Simulation summary

r2SCAN+rVV10//rev-vdW-DF2 run on reaction Cu(cyclo[CCHCHCHCH])* → Cu* + cyclo[CCHCHCHCH]* on Al/Cu-terminated η2-CuAl(001) (axes b < c < a) (remark: this method puts whole depositions too far uphill) finished: reaction energy (each species adsorbed separately) = 0.43 eV
r2SCAN+rVV10//rev-vdW-DF2 run on dissociation of adsorbed Hf(NH3)F into adsorbed Hf(NH3) and F on the Hf/N-terminated HfN(100) surface (remark: this method puts whole depositions too far uphill) finished: reaction energy (each species adsorbed separately) = 0.46 eV
r2SCAN+rVV10//rev-vdW-DF2 run on the reaction Si2H6* → SiH3SiH2* + H* on Ru/Si-terminated CsCl-type RuSi(110) precovered with 2.1 tmm per nm², 0.97 nm² cell, tmm: trimethylenemethane (remark: not checked against measurements; an adsorbate has partly split; it may split as it lands; a bond is so stretched that an adsorbate may be little more than its pieces) finished: reaction energy (each species adsorbed separately) = -0.10 eV
r2SCAN+rVV10//rev-vdW-DF2 run on the reaction HI* + O* → OH* + I* on Sc/Si-terminated ScSi(010) (axes c < a < b) (remark: not checked against measurements) finished: reaction energy (each species adsorbed separately) = -2.55 eV
r2SCAN on r2SCAN+rVV10 geometries run on non-crystalline SiO2 with 1 mol of OH per 6 mol of Si (simulation cell Si36O75H6), reaction Si-O + HBr → Si-Br + H-O of one molecule with one Si-O bond, one bond selected for low ETS, r = 1.63 Å, CN(attacked Si) = 4 O, CN(leaving O) = 2 Si, θ(Si–O–Si) = 136° (remark: the same calculation in r2SCAN+rVV10 missed its lab check on reaction energies; the glass is a bond-switching model) finished: reaction energy (from the free gas and the empty glass, negative if favourable) = 0.46 eV
rev-vdW-DF2 run on the reaction CH3C(C)CH* → CH3CC* + CH* on Al/Cu-terminated θ-CuAl2(101) (remark: not checked against measurements) finished: reaction energy (each species adsorbed separately) = 1.04 eV
RPBE//r2SCAN+rVV10 run on otherwise H-covered Ge(110), reaction GeCl2(g) → GeCl2* (addition to dangling bonds; the Ge atom bridges the two sites) at two bonded surface atoms (bare Ge and bare Ge), 1.36 nm² cell (remark: not checked against measurements) finished: reaction energy (from the separated reactants to the product) = 0.02 eV
optB88-vdW//rev-vdW-DF2 run on conversion of adsorbed cyclic C(CHCH)CCCHCH into adsorbed CHCHCCHCHCC on NiAl(100) with Al termination (remark: not checked against measurements) finished: reaction energy (each species adsorbed separately) = 0.40 eV
r2SCAN on r2SCAN+rVV10 geometries run on a-Hf2Si2O5N2, reaction Hf-O + HBr → Hf-Br + H-O of one molecule with one Hf-O bond, at one 2.02 Å bond picked for a low transition state, with the attacked Hf bonded to 3 O and 2 N, and the leaving O to 1 Si and 1 Hf at an angle of 104° to the bond (remark: the same calculation in r2SCAN+rVV10 missed its lab check on reaction energies; a learned potential made the glass; the search is unsure in glasses with a metal; the attacked bond doesn't fully break) finished: reaction energy (from the free gas and the empty glass, negative if favourable) = 0.54 eV
r2SCAN+rVV10//rev-vdW-DF2 run on dissociation of adsorbed CHOH into adsorbed HCO and H on Rh(100) (remark: not checked against measurements) finished: reaction energy (each species adsorbed separately) = -0.85 eV
rev-vdW-DF2 run on surface step Hf(CH2)* → Hf* + CH2* on the Si-terminated (210) facet of HfSi (axis convention b < c < a) (remark: this method puts whole depositions too far uphill) finished: reaction energy (each species adsorbed separately) = 0.37 eV
RPBE//rev-vdW-DF2 run on the reaction SiCl2F* → SiCl2* + F* on Mo/Si-terminated tetragonal MoSi2(110) (remark: not checked against measurements) finished: reaction energy (each species adsorbed separately) = 0.33 eV